Task: estimate the HSE06 on r2SCAN+rVV10 geometries result for the polar Pca2₁ phase of ZrO2 with 6.25 cat.% Ga and compensating vacancies on 1.56% of O sites ((001) epitaxial film, biaxial strain of +2%, alloy modelled by one Zr30Ga2O63 SQS, spatially uniform switching by oxygen transit through the metal planes, via Pbcm).
Answer: calculated band gap (at the transition state) 4.68 eV